DFT results

Calculations on BiGaS3 in Ama2, #40 with r²SCAN+rVV10 yield an E_f of -0.59 eV/atom.
Calculations on MnPt2 in I41/amd with DFT (r2SCAN) yield an E_f of -0.60 eV/atom.
Calculations on TiSn15H64 in P1, #1 with rev-vdW-DF2 yield an E_f of 0.26 eV/atom.
Calculations on LuOs3B2 in P6/mmm, #191 with DFT (PBEsol) yield an E_f of -0.32 eV/atom.
Calculations on BaFe2Al9 in P6/mmm, #191 with DFT (r2SCAN) yield an E_f of -0.27 eV/atom.
Calculations on YSc3O6 in P2_1/m, #11 with hybrid DFT (HSE06) yield an E_f of -3.67 eV/atom.
Calculations on ScPdSi in Pnma, #62 with DFT (r2SCAN) yield an E_f of -1.01 eV/atom.
With r²SCAN+rVV10, we obtain for SnSb3 in R-3m an E_f of 0.00 eV/atom.
Calculations on Al31WO48 in R3, #146 with DFT (r2SCAN) yield an E_f of -3.22 eV/atom.
With DFT (r2SCAN), we obtain for CuAl5 in P4/mmm, #123 an E_f of -0.06 eV/atom.
With DFT (r2SCAN), we obtain for NaCa4B3N6 in Im-3m an E_f of -1.28 eV/atom.
Calculations on Li2LaCu9 in P4/mbm with DFT (r2SCAN) yield an E_f of -0.11 eV/atom.
With DFT (r2SCAN), we obtain for antiperovskite Mg3AsN in Pm-3m an E_f of -0.89 eV/atom.
Calculations on LiSbS in P4/nmm with HSE06+D3 yield an E_f of -0.81 eV/atom.
With r²SCAN+U, we obtain for MnFe7(AsO4)8 in Pm an E_f of -1.54 eV/atom.
With DFT (r2SCAN), we obtain for Sc2CoCuSn2 in P3m1, #156 an E_f of -0.50 eV/atom.
Calculations on CoPd6Cu in Fm-3m with DFT (r2SCAN) yield an E_f of -0.02 eV/atom.
Calculations on hcp zirconium with DFT (r2SCAN) yield an E_f of 0.01 eV/atom.
With DFT (PBEsol), we obtain for Sr2NiGe3 in Fmmm, #69 an E_f of -0.59 eV/atom.
Calculations on HgGa4As4S in Cm with HSE06+D3 yield an E_f of -0.40 eV/atom.
Calculations on BeB2C2 in Pmmn with DFT (r2SCAN) yield an E_f of -0.14 eV/atom.
Calculations on Tc3Fe2Si3 in P6_3/mcm, #193 with DFT (r2SCAN) yield an E_f of -0.46 eV/atom.
With r²SCAN+rVV10, we obtain for Ba2LuBiO6 in R-3, #148 an E_f of -2.76 eV/atom.
With DFT (r2SCAN), we obtain for gadolinium scandate in P6_3cm, #185 an E_f of -3.77 eV/atom.